Simulation summary

formula & case & method & remark & result \\
\hline
4H-carborundum & Mg-P pair (Mg$_\text{Si}$–P$_\text{C}$), minimum-energy configuration at every charge state & DFT-r2SCAN & not checked against measurements & relaxation volume (charge 0) 17.7 Å³; slope of the formation energy with tensile biaxial strain in the (001) plane (charge 0) -533 meV/%; slope of the formation energy with tensile strain under uniaxial stress along [100] (charge 0, minimum over orientations) -245 meV/%; slope of the formation energy with tensile strain under uniaxial stress along [100] (charge 0, maximum over orientations) -197 meV/% \\
corundum (aluminium oxide) & Cl-Ga pair (Cl$_\text{O}$–Ga$_\text{Al}$), minimum-energy configuration at every charge state & DFT-r2SCAN & not checked against measurements & relaxation volume (charge -1, Fermi level at the valence band top) 24.8 Å³; relaxation volume (charge -1, Fermi level at the conduction band bottom) 16.8 Å³; slope of the formation energy with tensile biaxial strain in the (001) plane (charge -1, Fermi level at the valence band top) -805 meV/%; slope of the formation energy with tensile strain under uniaxial stress along [100] (charge -1, Fermi level at the valence band top, minimum over orientations) -318 meV/%; slope of the formation energy with tensile strain under uniaxial stress along [100] (charge -1, Fermi level at the valence band top, maximum over orientations) -249 meV/% \\